Calculated properties

According to PET-OMat-S (machine-learned potential), O12 Sb6 W1 in No. 148 has a volume of 17.6 Å^3/atom.